Q: What does r2SCAN+D3(BJ) give for ZrSPo in Pnma, orthorhombic ([100] axis strained uniaxially by +1%)?
A: The cell volume per atom is 28.5 Å^3/atom.

Q: What does DFT (LDA) give for Sr5CaCd4 in P4/mmm, tetragonal (+2% equibiaxial strain in (001))?
A: The density of electronic states g(E) within roughly 0.2 eV on either side of the Fermi level is 0.771 states/eV per atom.

Task: estimate the DFT-HSE06 result for Ba3As2Sb in P-62m, hexagonal (-3.6% biaxial strain parallel to (10-10), zero out-of-plane strain).
Answer: calculated direct band gap 1.064 eV and mean in-plane normal stress in the tension-positive convention -3.049 GPa

Q: What does MACE-MPA-0 (machine-learned potential) give for ZrNbGe in I4/mmm?
A: The G_Hill is 73.07 GPa, the E_VRH is 188.7 GPa, the elastic tensor component C11 is 196.2 GPa, the elastic tensor component C12 is 153.3 GPa, the elastic tensor component C13 is 93.14 GPa and the elastic tensor component C33 is 287.9 GPa.

Task: estimate the DFT-r2SCAN result for Cs2NaNbOF5 in I4mm, tetragonal ([110] axis strained uniaxially by -0.5%).
Answer: strain averaged over the two transverse directions 0.159 %

Q: What does DFT-PBEsol give for La4SbP2Te in P2/m, monoclinic?
A: The cell volume per atom is 29.7 Å^3/atom.

Q: What does DFT-r2SCAN give for V2Pd3 in I4/mmm, tetragonal ([110] axis strained uniaxially by +3%)?
A: The lattice parameter a is 2.718 Å, the unit-cell parameter c is 19.27 Å, the ρ is 9.832 g/cm^3, the mean NN distance is 2.632 Å, the shortest bond length from Pd to its first coordination sphere is 2.617 Å and the longest Pd–neighbour distance in the first coordination sphere is 2.903 Å.

Task: estimate the DFT-PBEsol result for InSiGe2C3N in Pm, monoclinic.
Answer: aggregate compressional wave velocity VP 7.730 km s⁻¹, vt (polycrystal) 4.631 km s⁻¹ and θD from elastic constants 662.2 K